When the (1 1 0) surface of Cr4Ga intermetallic in I4/m (film thickness 9.0 Å) is calculated with DFT-PBEsol, the average DOS within approximately ±0.2 eV of the Fermi level is 0.718 states/eV per atom.